DFT results

DD-RSH-CAM with spin-orbit coupling gives orthorhombic ordered Bi₂Se₁.₅S₁.₅ (Pmc2₁, orthorhombic) a calculated DD-RSH-CAM direct–fundamental gap difference Eg,dir − Eg of 0.00 eV.

DD-RSH-CAM with spin-orbit coupling gives 2H-YCuO2 (P63/mmc) a calculated DD-RSH-CAM direct–fundamental gap difference Eg,dir − Eg of 0.15 eV.

DD-RSH-CAM with spin-orbit coupling predicts that SnWO4 (Pnna) has a calculated DD-RSH-CAM direct–fundamental gap difference Eg,dir − Eg of 0.01 eV.

DD-RSH-CAM with spin-orbit coupling gives rhombohedral Sn₃WO₆ (R3̄, rhombohedral) a calculated DD-RSH-CAM direct–fundamental gap difference Eg,dir − Eg of 0.32 eV.

DD-RSH-CAM with spin-orbit coupling predicts that orthorhombic CaSn₂O₅ (Pbam, orthorhombic) has a calculated DD-RSH-CAM direct–fundamental gap difference Eg,dir − Eg of 0.20 eV.

DD-RSH-CAM with spin-orbit coupling gives orthorhombic ordered Mg₀.₅Zn₀.₅S (Pna2₁, orthorhombic) a calculated DD-RSH-CAM direct–fundamental gap difference Eg,dir − Eg of 0.00 eV.

DD-RSH-CAM with spin-orbit coupling predicts that cubic MgIn₂S₄ (Fd3̄m, cubic) has a calculated DD-RSH-CAM direct–fundamental gap difference Eg,dir − Eg of 0.00 eV.

DD-RSH-CAM with spin-orbit coupling predicts that cubic SrTiO3 (Pm-3m) has a calculated DD-RSH-CAM direct–fundamental gap difference Eg,dir − Eg of 0.42 eV.

DD-RSH-CAM gives Sc2(CN2)3 (R-3c) a calculated DD-RSH-CAM direct–fundamental gap difference Eg,dir − Eg of 0.06 eV.

DD-RSH-CAM with spin-orbit coupling predicts that tetragonal ZnCN₂ (I4̄m2, tetragonal) has a calculated DD-RSH-CAM direct–fundamental gap difference Eg,dir − Eg of 0.64 eV.

DD-RSH-CAM predicts that zinc-blende AlP has a calculated DD-RSH-CAM direct–fundamental gap difference Eg,dir − Eg of 1.84 eV.

DD-RSH-CAM with spin-orbit coupling predicts that tetragonal AgMg₂AlTe₄ (I4̄2m, tetragonal) has a calculated DD-RSH-CAM direct–fundamental gap difference Eg,dir − Eg of 0.00 eV.